Calculations on the band of the torsion of NH2 bonded to Mo (mixed with the skeletal bend at Mo bonded to two Cl, N and two O; wag of NH2 bonded to Mo; one mode per cell) at the reacting site after the step O-MoOCl3* + NH3 → O-MoOCl2(NH2)* + HCl (earlier: MoOCl4 binds at O-H and loses Cl as HCl) on α-cristobalite SiO2(101) with 4.9 single silanols per nm² (1.6 nm² cell) with PBEsol (remark: not checked against measurements; the product may have lower forms; less sure, as it couples to atoms that were held) yield an IR intensity per cell with the field normal to the surface of 27 km/mol.